| Compound | Space group | System | Method | Surface energy per unit area [J/m²] |
|---|---|---|---|---|
| CuMg₂GaSe₄ | I4̄2m | (110) slab | r2SCAN meta-GGA | 0.5 |